Calculated properties

crystal & system & functional & E_kin,⊥ of the F atom at 71.68 fs [eV] \\
\hline
Si(111), with one H on each top Si atom, then modified (added HF: 5.2 per nm²) & recoil ejection of F from the surface, kick along the outward normal to the F atom, which has 1 F-Si bond to the surface and is outermost, 1.15 nm² cell at 0 K, one trajectory after a recoil of 8.741 eV & r2SCAN molecular dynamics & 0.80 \\